Computed values

* Rb2AgBi (Cmcm): r²SCAN+rVV10 elastic modulus c44 14.9 GPa, elastic modulus c55 5.7 GPa, elastic modulus c66 2.7 GPa
* La6Rh3Au (P2_1/m): r²SCAN elastic modulus c46 -0.5 GPa
* CrMnB (C2/m): r²SCAN elastic modulus c11 425 GPa, elastic modulus c12 55.4 GPa, elastic modulus c13 64.7 GPa, elastic modulus c22 314 GPa, elastic modulus c23 95.7 GPa, elastic modulus c33 427 GPa
* AuZnGa2 (P2_1/m): r²SCAN elastic modulus c46 7.5 GPa
* Sc6FeBi2 (P-62m): r²SCAN elastic modulus c11 128 GPa, elastic modulus c12 42.9 GPa, elastic modulus c13 48.0 GPa, elastic modulus c33 94.4 GPa, elastic modulus c44 54.4 GPa
* Sc2Mg3Al3 (Pm): r²SCAN elastic modulus c46 15.4 GPa
* La4As2N2Se (C2/m): r²SCAN+rVV10 elastic modulus c11 82.0 GPa, elastic modulus c12 41.8 GPa, elastic modulus c13 25.5 GPa, elastic modulus c22 110 GPa, elastic modulus c23 32.2 GPa, elastic modulus c33 50.2 GPa
* VMo2NiP4 (P-3m1): r²SCAN elastic modulus c11 276 GPa, elastic modulus c12 80.8 GPa, elastic modulus c13 134 GPa, elastic modulus c33 385 GPa, elastic modulus c44 173 GPa, elastic modulus c14 3.0 GPa
* La2Ag3Al (Cm): r²SCAN elastic modulus c46 4.6 GPa
* Zr4AgSi4 (C2/m): r²SCAN elastic modulus c44 113 GPa, elastic modulus c55 84.0 GPa, elastic modulus c66 93.7 GPa, elastic modulus c15 1.8 GPa, elastic modulus c25 0.1 GPa, elastic modulus c35 8.0 GPa
* Ag8GaAl4 (Amm2): r²SCAN elastic modulus c11 139 GPa, elastic modulus c12 78.9 GPa, elastic modulus c13 74.7 GPa, elastic modulus c22 166 GPa, elastic modulus c23 76.1 GPa, elastic modulus c33 162 GPa
* CaAgF6 (P-1): r²SCAN elastic modulus c44 57.3 GPa, elastic modulus c55 25.2 GPa, elastic modulus c66 9.9 GPa, elastic modulus c14 -12.0 GPa, elastic modulus c15 2.3 GPa, elastic modulus c16 -3.1 GPa
* ScInAl (P-6m2): r²SCAN elastic modulus c11 145 GPa, elastic modulus c12 59.6 GPa, elastic modulus c13 48.7 GPa, elastic modulus c33 123 GPa, elastic modulus c44 63.8 GPa
* FeCoB (Pmma): r²SCAN elastic modulus c44 206 GPa, elastic modulus c55 144 GPa, elastic modulus c66 192 GPa
* Ti3GeO (Cmcm): r²SCAN elastic modulus c11 225 GPa, elastic modulus c12 153 GPa, elastic modulus c13 133 GPa, elastic modulus c22 228 GPa, elastic modulus c23 111 GPa, elastic modulus c33 355 GPa
* TlBiSe2 (R-3m): r²SCAN+rVV10 elastic modulus c11 79.8 GPa, elastic modulus c12 22.9 GPa, elastic modulus c13 32.0 GPa, elastic modulus c33 56.8 GPa, elastic modulus c44 31.0 GPa, elastic modulus c14 16.7 GPa